* TlCu2InCl6 (space group R-3), neutral Cl-on-In antisite, 40-atom cell, from the pure elements: MACE-MPA-0 (machine-learned potential) ΔEf 4.37 eV
* TiNbMo14 (space group Cmmm), neutral Nb-on-Mo antisite (site 1 of 6), 32-atom cell, from the pure elements: vdW-DF3-opt2 (remark: doubtful: it includes the strain energy of another functional's geometry) ΔEf -0.28 eV
* nickeline (NiAs) (space group P63/mmc), neutral antisite As on the Ni sublattice (As_Ni), 32-site supercell, μ_Ni at the Ni-rich limit: DFT (r2SCAN) ΔEf 3.09 eV
* BaInTaO5 (space group C2/c), neutral Ba vacancy (V_Ba), supercell size: 32 atoms, reference: pure elements: DFT (r2SCAN) ΔEf 10.12 eV
* Ag3In5Sn (space group Cm), neutral antisite Ag on the In sublattice (Ag_In) (site 3 of 5), supercell size: 27 atoms, reference: pure elements: MACE-MPA-0 (machine-learned potential) ΔEf 0.11 eV
* Zr2AuC (space group P21/m), neutral Au vacancy (V_Au), supercell size: 32 atoms, reference: pure elements: DFT (r2SCAN) ΔEf 2.03 eV
* Au5Ag6Cu (space group Immm), neutral Au vacancy (site 2 of 3), 36-atom cell, from the pure elements: optPBE-vdW (remark: doubtful: it includes the strain energy of another functional's geometry) ΔEf 0.63 eV
* BaMg11Zn (space group P-1), neutral Mg vacancy (next to 2 Ba, 9 Mg and 1 Zn), 26-atom cell, from the pure elements: hybrid DFT (HSE06) (remark: doubtful: it includes the strain energy of another functional's geometry) ΔEf 0.91 eV
* Ti2SbTe2 (space group R-3m), neutral native Te interstitial (Te_i), supercell size: 35 atoms, reference: pure elements: TM (remark: doubtful: it includes the strain energy of another functional's geometry) ΔEf 1.49 eV
* Sr3YPt8 (space group Cm), neutral Pt vacancy (V_Pt) (site 4 of 4), supercell size: 36 atoms, reference: pure elements: DFT-PBEsol ΔEf 2.17 eV
* Pb4Sn2S3Te3 (space group P3m1), neutral native Sn interstitial (Sn_i), supercell size: 48 atoms, reference: pure elements: WC (remark: doubtful: it includes the strain energy of another functional's geometry) ΔEf 1.74 eV
* Pd6AuSn12 (space group R-3), neutral Au interstitial, 38-atom cell, from the pure elements: r2SCAN+rVV10 (remark: doubtful: it includes the strain energy of another functional's geometry) ΔEf -1.49 eV
* Pt5AlSn (space group P4/mmm), neutral Al vacancy, 28-atom cell, from the pure elements: SevenNet-l3i5 (machine-learned potential) ΔEf 3.91 eV
* BaSrCoWO6 (space group F-43m), neutral W vacancy (V_W), supercell size: 40 atoms, reference: pure elements: DFT-PBEsol (remark: not the ground state) ΔEf 7.35 eV
* CsLiI2 (space group Immm), neutral Cs vacancy, 32-atom cell, from the pure elements: MS-B86bl (remark: doubtful: it includes the strain energy of another functional's geometry) ΔEf 4.12 eV
* In2GaAlTe4 (space group I-42m), neutral antisite Te on the Ga sublattice (Te_Ga), supercell size: 32 atoms, reference: pure elements: hybrid DFT (HSE06) (remark: doubtful: it includes the strain energy of another functional's geometry) ΔEf 2.99 eV
* Hf4Nb2TiC7 (space group Imm2), neutral Hf vacancy (V_Hf) (site 1 of 4), supercell size: 28 atoms, reference: pure elements: DFT (r2SCAN) ΔEf 7.91 eV
* Mn4AlGe (space group Pmc21), neutral antisite Ge on the Mn sublattice (Ge_Mn) (next to 3 Al, 2 Ge and 7 Mn), supercell size: 24 atoms, reference: pure elements: DFT (r2SCAN) ΔEf 0.67 eV
* YCo4Ni8 (space group C2/m), neutral Ni vacancy (V_Ni) (10-fold site), supercell size: 26 atoms, reference: pure elements: DFT-PBEsol ΔEf 1.42 eV
* Ca2CdI6 (space group C2/m), neutral Ca vacancy (V_Ca), supercell size: 27 atoms, reference: pure elements: DFT (LDA) (remark: doubtful: it includes the strain energy of another functional's geometry) ΔEf 6.80 eV
* In3GaS3Se3 (space group R3), neutral S vacancy (V_S), supercell size: 40 atoms, reference: pure elements: DFT (r2SCAN) ΔEf 2.10 eV
* NiCu2Al (space group Cm), neutral antisite Cu on the Ni sublattice (Cu_Ni), supercell size: 36 atoms, reference: pure elements: DFT (r2SCAN) ΔEf 0.23 eV
* Cs5Br3I2 (space group C2/m), neutral F interstitial defect (F_i), supercell size: 30 atoms, reference: pure elements: hybrid DFT (HSE06) (remark: doubtful: it includes the strain energy of another functional's geometry) ΔEf -0.46 eV
* CaYNi2As2 (space group P-3m1), neutral As vacancy (V_As), supercell size: 24 atoms, reference: pure elements: SCAN (remark: doubtful: it includes the strain energy of another functional's geometry) ΔEf 4.36 eV
* CsSrN9 (space group C2/c), neutral Sr vacancy (V_Sr), supercell size: 44 atoms, reference: pure elements: hybrid DFT (HSE06) ΔEf 8.73 eV
* LaPd6Cu6 (space group C2/m), neutral Pd vacancy (V_Pd) (site 2 of 3), supercell size: 26 atoms, reference: pure elements: DFT (r2SCAN) ΔEf 1.45 eV
* BaSrMn2O5 (space group P4/mmm), neutral native Sr interstitial (Sr_i), supercell size: 36 atoms, reference: pure elements: DFT (r2SCAN) (remark: not the ground state) ΔEf 3.28 eV
* La2Ni3IrSn4 (space group P-4m2), neutral La vacancy (V_La), supercell size: 30 atoms, reference: pure elements: BEEF-vdW (remark: doubtful: it includes the strain energy of another functional's geometry) ΔEf 3.79 eV
* CuIn2Se3Cl (space group P1), neutral In vacancy (site 2 of 2), 35-atom cell, from the pure elements: hybrid DFT (HSE06) (remark: doubtful: it includes the strain energy of another functional's geometry) ΔEf 2.75 eV
* NiCo2Te4 (space group I41/amd), neutral antisite Ni on the Co sublattice (Ni_Co), supercell size: 28 atoms, reference: pure elements: DFT (LDA) (remark: doubtful: it includes the strain energy of another functional's geometry) ΔEf 0.02 eV
* Ti3Mo3Ge2Si (space group P31m), neutral Mo vacancy (V_Mo), supercell size: 27 atoms, reference: pure elements: SevenNet-0 (machine-learned potential) ΔEf 1.19 eV
* Mg5Ta3N8 (space group R-3m), neutral Mg vacancy (site 2 of 3), 32-atom cell, from the pure elements: SCAN+rVV10 (remark: doubtful: it includes the strain energy of another functional's geometry) ΔEf 3.00 eV